According to LAK on r²SCAN geometries, a Ga atom (bonded to 5 O at 1.83 to 2.05 Å) (the lower in coupling of 2 such) in Ga-Zn-O in the amorphous phase (Ga:Zn at. ratio 5:1) (defect-free, melt-quenched sample 8) (remark: such values missed their lab check; a learned potential made the glass) has a ⁷¹Ga quadrupole coupling C_Q (eQV_zz/h) of -20.0 MHz.
According to HSE06 on r²SCAN geometries, a Ga atom (bonded to 4 O; 3.05 Å from the defect) at an O vacancy (charge +2; the missing O was bonded to 2 Ga and 1 Zn; nearest metals Zn at 2.6 Å, Zn at 3.0 Å, Ga at 3.1 Å, Ga at 3.2 Å and Ga at 3.6 Å) in Ga-Zn-O in the amorphous phase (Ga:Zn at. ratio 2:1) (remark: such values missed their lab check; a learned potential made the glass) has a ⁷¹Ga quadrupole coupling C_Q (eQV_zz/h) of 33.8 MHz.
According to r²SCAN, a Ga atom (bonded to 5 O; 3.24 Å from the defect) at interstitial H (charge -1; as H on metal; nearest metals Ga at 1.5 Å, Ga at 2.5 Å, Ga at 2.8 Å, Ga at 3.0 Å and Ga at 3.2 Å) in amorphous Ga2O3 (remark: such values missed their lab check; a learned potential made the glass; usually not the lowest form at this charge; includes a lasting rearrangement of the glass) has a ⁷¹Ga quadrupole coupling C_Q (eQV_zz/h) of -18.9 MHz and a η (EFG) of 0.65.
According to LAK on r²SCAN geometries, a Ga atom (bonded to 4 O; 3.57 Å from the defect) at interstitial H (charge -1; as a hydroxyl; nearest metals Ga at 2.1 Å, Ga at 2.3 Å, In at 2.4 Å, Zn at 2.7 Å and Zn at 3.2 Å) in amorphous oxide with a metal composition of In:Ga:Zn = 2:3:1 (remark: such values missed their lab check; a learned potential made the glass; the structure isn't a minimum in HSE06; metals trap two of the electrons, and in HSE06 such forms are almost never as stable as charge +1) has a ⁷¹Ga quadrupole coupling C_Q (eQV_zz/h) of 17.3 MHz.
At the HSE06 on r²SCAN geometries level, a Ga atom (bonded to 5 O; to 6 O without the defect; 2.17 Å from the defect) at an O vacancy holding one H (charge +1; as H on metal; the missing O was bonded to 3 In and 1 Ga; nearest metals In at 2.1 Å, Ga at 2.2 Å, In at 2.2 Å, In at 2.5 Å and In at 3.4 Å) in amorphous In-Ga oxide (In:Ga = 3:1) (remark: such values missed their lab check; a learned potential made the glass) shows a ⁷¹Ga quadrupole coupling C_Q (eQV_zz/h) of -16.8 MHz.
According to HSE06 on r²SCAN geometries, a Ga atom (bonded to 5 O; 3.84 Å from the defect) at an O vacancy holding one H (charge +1; as H on metal; the missing O was bonded to 1 In, 2 Ga and 1 Zn; nearest metals Ga at 1.8 Å, In at 2.3 Å, Ga at 2.8 Å, Zn at 2.9 Å and Zn at 3.2 Å) in amorphous oxide with a metal composition of In:Ga:Zn = 1:4:1 (remark: such values missed their lab check; a learned potential made the glass) has a ⁷¹Ga quadrupole coupling C_Q (eQV_zz/h) of -22.0 MHz.
At the r²SCAN with semicore states level, a Ga atom (bonded to 4 O at 1.83 to 1.93 Å) in Ga-Zn-O in the amorphous phase (Ga:Zn at. ratio 1:2) (defect-free, melt-quenched sample 7) (remark: such values missed their lab check; a learned potential made the glass) shows a ⁷¹Ga quadrupole coupling C_Q (eQV_zz/h) of 13.0 MHz.
At the HSE06 on r²SCAN geometries level, a Ga atom (bonded to 4 O and 1 H; to 5 O without the defect; 1.92 Å from the defect) at an O vacancy holding two H (charge 0; as two H on metals; the missing O was bonded to 2 In and 2 Ga; nearest metals Ga at 2.2 Å, Ga at 2.2 Å, In at 2.3 Å, In at 2.8 Å and In at 3.4 Å) in amorphous In-Ga oxide (In:Ga = 1:1) (remark: such values missed their lab check; a learned potential made the glass) shows a ⁷¹Ga quadrupole coupling C_Q (eQV_zz/h) of 17.8 MHz.
At the r²SCAN level, a Ga atom (bonded to 5 O; to 4 O without the defect; 3.60 Å from the defect) at an O vacancy with one H 2.8 Å away (charge -1; as H on metal; the missing O was bonded to 3 In; the metals nearest to the vacant site are In at 1.6 Å, In at 1.8 Å, In at 2.3 Å, In at 3.2 Å and Ga at 3.6 Å) in amorphous oxide with a metal composition of In:Ga:Zn = 3:1:1 (remark: such values missed their lab check; a learned potential made the glass; it may ionize in a larger cell; metals trap two of the electrons, and in HSE06 such forms are almost never as stable as charge +1) shows a ⁷¹Ga quadrupole coupling C_Q (eQV_zz/h) of -8.1 MHz and a η (EFG) of 0.66.
According to LAK on r²SCAN geometries, a Ga atom (neighbours O at 1.81, 1.83, 1.85 and 1.87 Å; nearest metal Zn at 3.17 Å; 2.56 Å from the defect) at interstitial H (charge +1; as a hydroxyl; nearest metals Ga at 2.4 Å, Zn at 2.5 Å, Ga at 2.6 Å, Zn at 3.1 Å and Zn at 3.1 Å) in Ga-Zn-O in the amorphous phase (Ga:Zn at. ratio 1:1) (remark: such values missed their lab check; a learned potential made the glass; includes a lasting rearrangement of the glass) has a ⁷¹Ga quadrupole coupling C_Q (eQV_zz/h) of -13.6 MHz and a η (EFG) of 0.71.
According to HSE06 on r²SCAN geometries, a Ga atom (bonded to 4 O; 3.84 Å from the defect) at an O vacancy holding one H (charge +1; as H on metal; the missing O was bonded to 1 In and 2 Ga; nearest metals Ga at 1.8 Å, In at 2.3 Å, Ga at 3.0 Å, Ga at 3.6 Å and Ga at 3.7 Å) in In-Ga-O in the amorphous phase (In:Ga at. ratio 1:5) (remark: such values missed their lab check; a learned potential made the glass; includes a lasting rearrangement of the glass; the sign means little, as η is near 1) has a ⁷¹Ga quadrupole coupling C_Q (eQV_zz/h) of -20.0 MHz.
According to HSE06 on r²SCAN geometries, a Ga atom (bonded to 4 O; 3.11 Å from the defect) at interstitial H (charge -1; as H on metal; nearest metals In at 1.8 Å, Zn at 2.5 Å, Ga at 2.9 Å, In at 3.1 Å and Ga at 3.1 Å) in amorphous phase of InGaZnO4 (3 K/ps quench) (remark: such values missed their lab check; a learned potential made the glass; usually not the lowest form at this charge; includes a lasting rearrangement of the glass; the sign means little, as η is near 1) has a ⁷¹Ga quadrupole coupling C_Q (eQV_zz/h) of -13.8 MHz.
At the r²SCAN level, a Ga atom (neighbours O at 1.82, 1.83 and 1.90 Å; H at 1.70 Å; nearest metal Zn at 3.08 Å; 1.7 Å from the defect) at an O vacancy holding one H (charge +1; as H on metal; the missing O was bonded to 1 Ga and 2 Zn; nearest metals Zn at 1.8 Å, Ga at 1.8 Å, Ga at 2.8 Å, Zn at 2.9 Å and Zn at 3.4 Å) in amorphous oxide with a metal composition of In:Ga:Zn = 1:3:6 (remark: such values missed their lab check; a learned potential made the glass) shows a ⁷¹Ga quadrupole coupling C_Q (eQV_zz/h) of -18.1 MHz and a η (EFG) of 0.81.
At the r²SCAN with semicore states level, a Ga atom (bonded to 4 O at 1.88 to 1.90 Å) in amorphous oxide with a metal composition of In:Ga:Zn = 3:2:1 (defect-free, melt-quenched sample 5) (remark: such values missed their lab check; a learned potential made the glass) shows a ⁷¹Ga quadrupole coupling C_Q (eQV_zz/h) of 13.8 MHz.
According to HSE06 on r²SCAN geometries, a Ga atom (bonded to 5 O; 3.01 Å from the defect) at interstitial H (charge -1; as H on metal; nearest metals In at 1.8 Å, In at 1.9 Å, Ga at 2.6 Å, Ga at 3.0 Å and Ga at 3.1 Å) in In-Ga-O in the amorphous phase (In:Ga at. ratio 1:2) (remark: such values missed their lab check; a learned potential made the glass; usually not the lowest form at this charge; includes a lasting rearrangement of the glass) has a ⁷¹Ga quadrupole coupling C_Q (eQV_zz/h) of 7.6 MHz.
According to r²SCAN with semicore states, a Ga atom (bonded to 5 O at 1.89 to 1.98 Å) in amorphous oxide with a metal composition of In:Ga:Zn = 1:3:2 (defect-free, melt-quenched sample 6) (remark: such values missed their lab check; a learned potential made the glass) has a ⁷¹Ga quadrupole coupling C_Q (eQV_zz/h) of 15.7 MHz.
According to LAK on r²SCAN geometries, a Ga atom (bonded to 4 O and 1 H; to 4 O without the defect; 1.78 Å from the defect) at an O vacancy with one H 3.1 Å away (charge -1; as H on metal; the missing O was bonded to 2 Ga and 1 Zn; the metals nearest to the vacant site are In at 1.8 Å, Zn at 2.1 Å, Ga at 2.7 Å, In at 3.0 Å and Ga at 3.1 Å) in amorphous oxide with a metal composition of In:Ga:Zn = 1:1:2 (remark: such values missed their lab check; a learned potential made the glass; it may ionize in a larger cell; metals trap two of the electrons, and in HSE06 such forms are almost never as stable as charge +1) has a ⁷¹Ga quadrupole coupling C_Q (eQV_zz/h) of 22.5 MHz.